Computed values

VASP (PBEsol, Makov-Payne) predicts that a four-coordinate vacancy with one Y neighbor in the polar phase of HfO2 at a relative chemical potential Δμ(O) of −2 eV has a thermal depth of the first trapped electron of 1.68 eV, an optical depth of the first trapped electron of 2.83 eV and a U value of the defect of 0.305 eV.